At the HSE06 level, a 2D slab of HfS₂ (biaxially strained in plane by +1.5%) shows a calculated band-gap energy of 2.22 eV.

According to PBE+D3(BJ), trigonal ZrVS₄ in P3̄m1 (+0.5% equibiaxial strain in (0001)) has a max. atomic spin moment ms of 1.021 μB, a strain energy of 0.497 meV/atom and an average in-plane stress (tensile positive) of 0.788 GPa.

According to PBEsol, zinc-blende SiGe in F-43m has an isotropic shear modulus μ (Hill approximation) of 57.03 GPa, a Young's modulus (Voigt–Reuss–Hill average) of 138.5 GPa, an elastic stiffness constant C11 of 137.7 GPa, an elastic stiffness constant C12 of 52.51 GPa and an elastic stiffness constant C44 of 69.33 GPa.

At the HSE06 level, a sheet of Bi3SbTe6 shows a calculated lowest direct band-gap energy E_dir of 1.558 eV.

At the LDA level, rhombohedral GeSi₃ in R3m (under 3 GPa) shows an atomic volume of 19.5 Å³/atom.

At the LDA level, hexagonal MoC in P6₃/mmc (in the unit cell of MoN) shows a density of states within about 0.2 eV of the Fermi energy of 0.364 states/eV per atom.

According to PBE, rhombohedral YAgOSe in R3m has a calculated lowest direct band-gap energy E_dir of 0.412 eV.

According to SevenNet-0 (machine-learned potential), ScInN2 in P3m1 (remark: without LO-TO splitting) has a maximum zone-center phonon frequency (no LO-TO splitting) of 552 cm^-1.

According to HSE06, a 2D slab of PtSe₂ (biaxially strained in plane by +4.8%) (remark: doubtful: the k-points may have missed a band edge, or a crossing of bands) has a calculated band-gap energy of 1.55 eV.

According to PET-OMat-S (machine-learned potential), orthorhombic Al₂GaAs₃ in Imm2 has an E_f of -0.43 eV atom⁻¹.

According to PET-MAD-S 1.6 (machine-learned potential), MgCd4ZnS6 in P3m1 has an isotropic shear modulus μ (Hill approximation) of 17.82 GPa, a Young's modulus (Voigt–Reuss–Hill average) of 48.75 GPa, an elastic stiffness constant C11 of 84.17 GPa, an elastic stiffness constant C12 of 50.65 GPa, an elastic stiffness constant C13 of 45.41 GPa and an elastic stiffness constant C33 of 101.8 GPa.

At the PBEsol level, monoclinic InCu₇O₄ in P2/m (-1% axial strain in the [001] direction) shows an atomic volume of 13.8 Å³/atom.

At the PBEsol level, rhombohedral NaBiO₃ in R3c (initial symmetry R3c) (remark: doubtful) shows an orientationally averaged effective hole mass (harmonic average) of 6.492 m_0.

At the PBE level, ZnNi₂O₄ spinel (treated as non-magnetic) (remark: doubtful) shows a density of states within about 0.4 eV of the Fermi energy of 0.830 states/eV per atom.

At the SevenNet-0 (machine-learned potential) level, monoclinic ZrGe₂SiO₈ in C2 (C2 ordering, 50% unlike pairs) shows an energy per atom referenced to the C2-ordered phase with 100% unlike pairs of -6.592 meV/atom.

At the PBEsol level, a sheet of CdBr2 (-0.75% biaxial strain in its plane) shows a conduction band minimum below the vacuum level of 3.80 eV.